Calculated properties

PBEsol on HSE06 geometries run on monoclinic HfO2 [No. 14], defect pair of substitutional fluorine on the oxygen site and fluorine at an interstitial site, charge -1, spin 1/2, on the O site with 3 Hf at a mean 2.08 Å, about C1 symmetry, nucleus: Hf with 7 O at 2.05 to 2.26 Å, 3.42 Å from the atom with the most spin (remark: hardly checked against measurements for such a metal; the orbital term is left out, and may be large; the isotropic part lacks core polarization) finished: isotropic component of the ¹⁷⁷Hf hyperfine tensor = 21.8 MHz, ¹⁷⁷Hf dipolar HFC A_dip (A∥ = A_iso + 2A_dip) = -0.67 MHz